| formula | space group | case | method | cell volume per atom [Å³ per atom] |
|---|---|---|---|---|
| PtSe2I6 | P-1 | - | HSE06+D3(BJ) | 34.1 |
| tetragonal ordered Cd₀.₈Mg₀.₂Se | I4̄m2, No. 119 | - | LDA | 27.2 |
| monoclinic RuPSe | P2₁/c, No. 14 | - | PBEsol | 16.0 |
| tetragonal Al₂AgTa | P4/mmm, No. 123 | - | OFR2 | 16.1 |
| rhombohedral IrAuSe₂ | R3̄m, No. 166 | - | HSE06 | 22.3 |
| trigonal SnTaS₃Te | P3m1, No. 156 | - | r2SCAN+D3(BJ) | 22.6 |
| Cs2TlCl3 | Immm | -1.5% biaxial strain in the (001) plane | PBEsol | 37.0 |
| SrCaAu2Ga2 | P-3m1 | -1.5% uniaxial strain along [1-100] | HSE06 | 23.4 |
| monoclinic Bi₂Mg₂S₄BrCl | Cm, No. 8 | - | B3LYP+SOC | 25.5 |
| Ba2SrCu3O6 | C2/m | +0.8% biaxial strain in the (100) plane | HSE06 | 14.6 |
| Heusler GaMnCo₂ | - | - | PET-OMat-S (machine-learned potential) | 11.5 |
| CaMgLaAg | P4mm | - | PBEsol | 27.5 |